Computed values

Task: estimate the transition-state theory on optB88-vdW//r²SCAN+rVV10 result for bis(ethylcyclopentadienyl)ruthenium adsorbed on a full inhibitor layer of (tert-butyl)(dimethylamino)dimethylsilane (bound by SiMe2(tBu)(NMe2) → SiC8H20N* + ½ H2; 1.9 per nm²), less one molecule per cell, on clean (0001) facet of Ru (surface cell area 1.57 nm²) (remark: not checked against measurements; the inhibitors move aside, over an unknown barrier; with estimated vibrations).
Answer: kB T² d ln k_des/dT for molecular desorption at 250 °C 1.78 eV, log10(k_des/s⁻¹) for molecular desorption at 150 °C -2.7, log10(k_des/s⁻¹) for molecular desorption at 250 °C 1.4 and log10(k_des/s⁻¹) for molecular desorption at 350 °C 4.1